Simulation summary

1. Ru (0001), bare, reaction Ru(dmbd)(CO)3 → Ru(dmbd)(CO)2* + CO* (Ru(dmbd)(CO)3 = tricarbonyl(2,3-dimethylbutadiene)ruthenium) at a full inhibitor layer of ethanol (bound by EtOH → C2H5O* + ½ H2; 5.7 per nm²), 1.57 nm² cell: rev-vdW-DF2//r²SCAN+rVV10 (remark: not checked against measurements; the inhibitors move aside, over an unknown barrier) energy of the adsorbed products relative to the separated reactants -0.61 eV
2. the reaction H2O* + O* → 2 OH* on Mo(110): r²SCAN+rVV10//rev-vdW-DF2 (remark: not checked against measurements) reaction energy with each species adsorbed separately -0.41 eV